{"formula": "tetragonal Ba2IrRhNb2F2", "sg": "P-4m2", "xc": "vdW-DF-cx", "remark": "doubtful: it includes the strain energy of another functional's geometry", "formation energy [eV per atom]": -1.19}
{"formula": "C10H12As2O4", "sg": "P-1", "xc": "rVV10", "formation energy [eV per atom]": -0.27}